Calculated properties

Q: What does HSE06 + one-dimensional multiphonon theory give for a Mn(Hf) center in baddeleyite-type hafnium oxide (μ_tot(q = +1) = 4 μB, μ_tot(q = 0) = 3 μB) (remark: the spin is unsure; the host also self-traps holes; from an extrapolated curve; other routes probably dominate; such values missed their lab check badly, and real capture can be far faster)?
A: The direct multiphonon capture cross-section at 300 K (hole capture at charge 0) is 9.1e-18 cm², the direct multiphonon capture cross-section at 150 K (hole capture at charge 0) is 8.1e-18 cm², the direct multiphonon capture cross-section at 450 K (hole capture at charge 0) is 9.9e-18 cm², the direct multiphonon capture coefficient at 300 K (hole capture at charge 0) is 6e-11 cm³/s and the activation energy of the capture cross-section near 300 K (hole capture at charge 0) is 0.01 eV.

Q: What does HISS + one-dimensional multiphonon theory with HSE06 coupling give for a nearest-neighbor Si(Ga)–V(N) pair in hexagonal gallium nitride (μ_tot(q = +1) = 1 μB, μ_tot(q = 0) = 0 μB) (remark: the pair isn't bound at some charges; other routes probably dominate; such values missed their lab check badly, and real capture can be far faster)?
A: The direct multiphonon capture cross-section at 300 K (electron capture at charge +1) is 9.2e-16 cm².

Task: estimate the HISS + one-dimensional multiphonon theory with HSE06 coupling result for a V(Si) center in 4H-silicon carbide (at the k site of Si, total magnetic moment 2 μ_B for q = -2 and 1 μ_B for q = -3) (remark: from an extrapolated curve; such values missed their lab check badly, and real capture can be far faster).
Answer: direct multiphonon capture cross-section at 300 K (electron capture at charge -2) 1e-20 cm²

Q: What does HSE06 + one-dimensional multiphonon theory give for a Mg(Si) center in β-silicon nitride (μ_tot(q = -1) = 1 μB, μ_tot(q = -2) = 0 μB) (remark: from an extrapolated curve; near or past the s-wave limit, so it only shows fast capture; such values missed their lab check badly, and real capture can be far faster)?
A: The direct multiphonon capture cross-section at 300 K (hole capture at charge -2) is 2.5e-14 cm², the direct multiphonon capture cross-section at 150 K (hole capture at charge -2) is 4.5e-14 cm², the direct multiphonon capture cross-section at 450 K (hole capture at charge -2) is 2.1e-14 cm², the direct multiphonon capture coefficient at 300 K (hole capture at charge -2) is 2.9e-07 cm³/s and the activation energy of the capture cross-section near 300 K (hole capture at charge -2) is -0.02 eV.

Q: What does r2SCAN + one-dimensional multiphonon theory with HSE06 coupling give for a Mg(Si) center in diamond cubic silicon (μ_tot(q = 0) = 2 μB, μ_tot(q = -1) = 1 μB) (remark: the spin is unsure; the carrier changes its orbital on the way; from an extrapolated curve; other routes probably dominate; such values missed their lab check badly, and real capture can be far faster)?
A: The direct multiphonon capture cross-section at 300 K (hole capture at charge -1) is 5.2e-17 cm².

Task: estimate the DD-r2SCAN + one-dimensional multiphonon theory with HSE06 coupling result for a nearest-neighbor Li(Zn)–V(In) pair in monoclinic IGZO [P2/m, No. 10] (cation-ordered structure, In site coordinated by 6 O, average distance 2.19 Å, total magnetic moment 2 μB for q = -2 and 1 μB for q = -3) (remark: one charge is never the lowest (negative U); the pair isn't bound at some charges; from an extrapolated curve; near or past the s-wave limit, so it only shows fast capture; such values missed their lab check badly, and real capture can be far faster).
Answer: direct multiphonon capture cross-section at 300 K (hole capture at charge -3) 6.2e-16 cm²

Q: What does DD-r2SCAN + one-dimensional multiphonon theory with HSE06 coupling give for interstitial H in α-quartz SiO2 [P3221] (net spin 0 μB at charge +1 and 1 μB at charge 0) (remark: one charge is never the lowest (negative U); one vibration describes it poorly; from an extrapolated curve; other routes probably dominate; such values missed their lab check badly, and real capture can be far faster)?
A: The direct multiphonon capture cross-section at 300 K (electron capture at charge +1) is 4.6e-15 cm².